DFT results

Q: What does hybrid DFT (HSE06) give for As3Ga5S3 (space group Pmm2) (remark: or more)?
A: The largest principal hole effective mass (HSE06) is 50 mₑ.